Computed values

crystal, space group, theory, bulk modulus [GPa]
monoclinic AlIn3BP5, Cm, SevenNet-0 (machine-learned potential), 71